When an atomically thin sheet of SnTiS$_{3}$Se (+1% biaxial strain in its plane) is calculated with r2SCAN+rVV10, the electronic density of states near the Fermi level (within about 0.2 eV) is 0.167 states/eV per atom.
When Mg$_{2}$GeSiO$_{6}$ (space group R3) (+1% biaxial strain in the (0001) plane) is calculated with DFT-PBEsol, the volume per atom is 9.5 A^3/atom.
We ran DFT (LDA) on Co6ZnGeC2 (space group P4/mmm) (+0.8% biaxial strain in the (001) plane) and found that its strain perpendicular to the (001) plane is -0.521 %.
When Cr$_{3}$BiLi$_{4}$O$_{8}$ (space group R$\bar{3}$m) is calculated with PBE+U, the net magnetization is 0.56 μB per atom.